## monoclinic AsSeS (space group C2/m, #12)
r2SCAN+rVV10 results
hole DOS effective mass: 2.1 m_e
valence-band effective DOS at room temperature: 7.6e+19 cm⁻³
splitting of the top two valence bands: 0.50 eV

## NpAsS (space group P21/m)
r²SCAN results
saturation magnetisation μ_0M_s: 0.70 T
spin polarisation at the Fermi level: 54 %

## Sr2Sn2Bi (space group Cmmm)
r2SCAN+rVV10 results
real part of the dielectric function at 633 nm: 9.8
dielectric loss factor ε″ at 633 nm wavelength: 16

## LaAg2GeSi (space group I4mm)
r²SCAN results
unscreened plasma frequency: 4.22 eV
r.m.s. Fermi speed: 7.56 ×10⁵ m/s
ρλ: 21.6 ×10⁻¹⁶ Ω m²
min. plasma freq.: 3.99 eV
largest intraband plasma frequency: 4.33 eV
ρλ product along the best axis: 20.8 ×10⁻¹⁶ Ω m²